Calculations on the band of the O-H stretch of weakly hydrogen-bonded OH bonded to Si (2 modes per cell) at the reacting site before the step O-MoCl4* + BEt3 → O-MoEtCl3* + BEt2Cl (earlier: MoCl5 binds at O-H and loses Cl as HCl) on hydroxylated α-cristobalite SiO2(101) (single silanols, 4.9 OH/nm²) (cell area 1.6 nm²) with DFT (PBEsol) (remark: such values missed their lab check in r2SCAN+rVV10) yield a harmonic vibrational frequency (intensity-weighted average) of 3480 cm-1.
Calculations on a single Ni adatom on Co(0001) under 1.5% of biaxial tension with transition-state theory on r²SCAN+rVV10 with RPBE's prefactor (remark: not checked against measurements; only a scale, as the barrier is under 3 kT) yield a single-path hopping rate in the most favourable direction at 25 °C of 3.3e+11 s⁻¹, a single-path hopping rate in the most favourable direction at 100 °C of 5e+11 s⁻¹, a single-path hopping rate in the most favourable direction at 250 °C of 8.1e+11 s⁻¹ and a single-path hopping rate in the most favourable direction at 400 °C of 1.1e+12 s⁻¹.
With DFT-LDA, we obtain for a HfSSe (S-Hf-Se from the bottom) on SnS2 bilayer in AbC AbC stacking (site order bottom to top, uppercase = anion, coherently strained layers) (remark: not checked against measurements) an interlayer distance between facing atomic planes of 2.797 Å, an electrostatic potential jump from the vacuum below to the vacuum above of 44.2 mV, a rigid-layer shear mode frequency of 18.7 cm-1 and a rigid-layer breathing mode frequency of 34.1 cm-1.
Calculations on the reaction CH3OH* → CH3* + OH* on Ru(10-15) precovered with 1.8 (EtCp) per nm² (surface cell area 1.69 nm²) with rev-vdW-DF2 (remark: this method missed its lab check on clean surfaces' barriers; the clean surface was searched harder than the layer; only an estimate, as no saddle converged; the clean surface's cell may differ in width) yield a difference in gas-referenced transition-state energy between the covered and clean surfaces (covered − clean) of -0.42 eV.
Calculations on a nearest-neighbor Ti_Hf–La_Hf pair in ZrHfO4 in Pc (polar orthorhombic phase, Hf and Zr in alternate (001) planes, charge 0, spin 1/2, about C1 symmetry, nucleus: Ti with 7 O at 1.86 to 2.40 Å, part of the defect, 2.16 Å from the atom with the most spin) with DD-PBE0 on HSE06 geometries (remark: a lower, rearranged state exists) yield a ∫(ρ↑ − ρ↓) dV over the atom's Voronoi cell of -0.034 electrons.
Calculations on CH2CCHC* dissociation to CHCCHC* + H* over Si-terminated HfSi(210) (lattice constants b < c < a) with RPBE//rev-vdW-DF2 (remark: not checked against measurements) yield a reaction energy for separately adsorbed reactants and products of 0.74 eV.
Calculations on vacancy-mediated Ir diffusion in AlRh in Pm-3m (replacing rhodium, with a rhodium-site vacancy as its partner) with r2SCAN meta-GGA yield a net Bader charge of the Ir atom in the transition state of -2.22 e, a transition-state iridium magnetic moment of 0 μ_B, a relaxation volume at the saddle point of 3.4 Å3 and a minimum Ir-Al distance at the transition state of 2.34 Å.
Calculations on β-Ga2O3 (C2/m) with Ta on 2.5% of the Ga sites (9.5×10²⁰ cm⁻³) (periodic array of neutral dopants, site beside 6 O, at the undoped r2SCAN lattice, site symmetry m, no spin-orbit coupling) with TASK on r²SCAN geometries (remark: not checked against measurements) yield a calculated mean energy of the majority-spin in-gap impurity band above the valence band maximum of 3.65 eV, a calculated bottom of the majority-spin impurity band in the band gap, measured from the valence band maximum of 3.64 eV, a calculated energy above E_v of the top of the majority-spin impurity band in the band gap of 3.66 eV, an occupancy of the majority-spin in-gap impurity band of 100 %, an in-gap IB weight on Ta (majority spin, ↑) of 78 % and an in-gap IB weight on the NN atoms of Ta (majority spin, ↑) of 10 %.
Calculations on a Ge dangling bond (backed by three O) with added O near the interface of GeO2 on Ge(001) (a-GeO2 side of interface 2, d = 3.6 Å) with TASK (remark: one site in one model; shallow levels aren't counted; a lower structure may be missing; the passivant also bonds to other atoms; its rebonding leaves an atom further out short of a bond) yield an equilibrium trap charge state with E_F at E_v of Ge of 0.00 e and an equilibrium defect charge for the Fermi level at E_C of Ge of -1 e.
With HSE06-D3//r²SCAN+rVV10, we obtain for SiH2Cl2 adsorbed at the bare (1-102) face of α-Al2O3 (molecular adsorbate, areal density 0.82 nm⁻²) (remark: not checked against measurements) a binding energy to the surface (negative if bound) of -2.41 eV.
Calculations on P migration along the Σ9 (221)[1-10] symmetrical tilt grain boundary in fcc Rh with DFT (PBEsol) (remark: the same calculation in r2SCAN missed its lab check) yield a diffusion activation energy along [1-10], including any defect formation of 0.80 eV and a diffusion activation energy along [11-4], including any defect formation of 3.13 eV.
With RPBE//rev-vdW-DF2, we obtain for the reaction Mo(CH2CHCH2)Cp(CO)2* + O* → Mo(CH2CHCH)Cp(CO)2* + OH* on Mo(110) precovered with 9.1 O per nm² (surface cell area 1.75 nm²) (remark: the layer rearranges into a higher form than its reference, and a lower one may exist) an activation barrier with respect to the separately adsorbed reactants of 1.85 eV.
With rev-vdW-DF2, we obtain for the reaction AlCpCl2* → AlCpCl* + Cl* on Al-terminated D023-ZrAl3(110) (remark: this method puts whole depositions too far uphill) a reaction energy for separately adsorbed reactants and products of -0.01 eV.
Calculations on a metal with a share of the trapped electrons at interstitial H (charge -1; with two electrons trapped on metals) in a-InGaZnO (In:Ga:Zn = 1:4:1) with HSE06 ΔSCF on r²SCAN geometries (remark: not checked against measurements; a learned potential made the glass; without the cell's charged background, about 0.2 eV higher per unit of positive charge; some sites may ionize in a larger cell; most sites include a lasting rearrangement of the glass; most sites are probably less stable than at charge +1) yield a Ga 2p BE shift vs. the defect-free film's Ga mean (average of 17 Ga sites) of -0.57 eV, a Ga 2p BE shift vs. the defect-free film's Ga mean (lowest of 17 Ga sites) of -1.24 eV and a Ga 2p core-level binding energy shift relative to the Ga average in the defect-free film (maximum over 17 sites where the atom is Ga) of 0.08 eV.
Calculations on the reaction TaI5* → TaI4* + I* on Si-terminated TaSi2(10-12) precovered with 11.8 Si per nm² (1.53 nm² cell) with r²SCAN+rVV10//rev-vdW-DF2 (remark: the same calculation in rev-vdW-DF2 missed its lab check on clean surfaces' barriers; the saddle has no imaginary mode on a rigid slab; the clean surface was searched harder than the layer; the clean surface's value is doubtful) yield a difference in gas-referenced transition-state energy between the covered and clean surfaces (covered − clean) of 0.61 eV.
Calculations on K/Ta co-doped perovskite CaTiO3 (4 K_Ca + 4 Ta_Ti per 8 f.u.) (one special quasirandom structure, stress-free) with DFT-LDA (remark: not checked against measurements; the perovskite cell's tilts and polarity may come from its cation order) yield an energy with respect to 0.5 CaTiO3 + 0.5 KTaO3 in their perovskite phases of 188.9 meV per formula unit.